DFT results

| formula | symmetry | case | method | work function Φ [eV] |
|---|---|---|---|---|
| Ca3Pd2Ag | P4/mmm | (001) surface, ending in Ca over Pd, Ca and Pd | r2SCAN | 2.88 |
| Cu3V2O11 (001) | C2/m | terminated by a half-occupied layer of O, with 2 O, V and O beneath | r2SCAN | 7.05 |
| VZrSi (101) | P4/nmm | terminated by a half-occupied layer of Zr, with Zr beneath | r2SCAN | 3.18 |
| ordered Ba0.5Ca1.5Zn (001) | P4mm | Ca-terminated, with Zn, Ca and Ca beneath | r2SCAN | 2.89 |
| Ru2MnSn | Fm-3m | (110) surface, ending in Ru2MnSn over Ru2MnSn | r2SCAN | 4.47 |
| HgGeS (001) | Pmmn | Hg-terminated, with Hg beneath | r²SCAN+rVV10 | 4.18 |
| CeAg2Ge2 | I4/mmm | (103) surface, ending in Ag over Ge | r2SCAN | 3.87 |
| Sc6NiTe2 | P-62m | (11-20) surface, ending in 2 Sc over NiTe2 | r2SCAN | 2.95 |
| Ni7Pt | Fm-3m | (110) surface, ending in Ni3Pt over 4 Ni | r2SCAN | 4.40 |
| Al7C3N3 | P63mc | (10-11) surface, ending in C over Al and N | r2SCAN | 4.37 |
| BiSc2Sb (10-10) | P63/mmc | terminated by Bi (out of Sc2Bi), with 2 Sc (out of Sc2Bi) and 2 Sb beneath | r²SCAN+rVV10 | 4.41 |
| AgCu7 (001) | Pmmm | Ag-terminated, with Cu beneath | r2SCAN | 4.26 |
| ordered Ba0.5Sr0.5As3 (001) | Cm | Sr-terminated, with 3 As beneath | r²SCAN+rVV10 | 2.78 |
| BiNiLa (111) | F-43m | La-terminated, with Ni beneath | r2SCAN | 2.40 |
| Sn4AuPd3La2 (100) | P-4m2 | LaPdAuSn2-terminated, with LaPd2Sn2 beneath | r2SCAN | 4.16 |
| Pt2LaB (11-21) | P6222 | B-terminated, with B and Pt beneath | r2SCAN | 3.58 |
| Rh2NiLa2 (001) | Cmce | terminated by a half-occupied layer of La, with Ni beneath | r2SCAN | 2.86 |
| V5SiB2 T2 phase (110) | - | terminated by 2 V, with V2Si2 beneath | r2SCAN | 4.13 |
| Sc4C | P-3m1 | (10-12) surface, ending in Sc over C and Sc | r2SCAN | 3.39 |
| Cu3Si | I4/mmm | (112) surface, ending in Cu3Si over Cu3Si | r2SCAN | 4.93 |
| Hf5CN4 (0001) | R-3m | Hf-terminated, with C beneath | r2SCAN | 4.60 |
| Tb5S7 (001) | C2/m | S-terminated, with Tb beneath | r2SCAN | 3.57 |
| Pt2Ba3O7 (010) | Cc | terminated by 3 O, with Ba3Pt3O2 beneath | r2SCAN | 4.18 |
| CoNiAsO6 (0001) | P-31c | terminated by a half-occupied layer of Ni, with 3 O beneath | r2SCAN | 6.59 |